Calculated properties

Q: What does WC give for rhombohedral Ba2PtPdGa6 (11-20) (R-3m, no. 166) (film thickness 9.8 Å) (remark: doubtful: the cells may differ in a second way, such as a distortion that only some of them made, so their differences needn't come from the stated change)?
A: The electron work function is 3.56 eV.